| Crystal | Symmetry | System | Functional | Remark | log₁₀ solubility of Ar (Ar/host atomic ratio) at 100 °C | log₁₀ solubility of Ar (Ar/host atomic ratio) at 400 °C | log₁₀ solubility of Ar (Ar/host atomic ratio) at 800 °C |
|---|---|---|---|---|---|---|---|
| ZrN | Fm-3m | interstitial Ar (Ar_i), Ar kicks one N atom off its site and occupies it, Ar pressure of 1 bar, assuming no compound formation | r2SCAN+rVV10 on rescaled r2SCAN geometries | not checked against measurements; the small cell strains the interstitial, raising its energy | -175.9 | -100.4 | -65.4 |